With WC, we obtain for Ba3FeO6Sb2 (space group P-3m1) a net spin moment of 0.34 μB/atom.
Calculations on FePd7 (space group Fm-3m) (+2.25% biaxial strain in the (110) plane) with DFT (r2SCAN) yield a net spin moment of 0.74 μB/atom.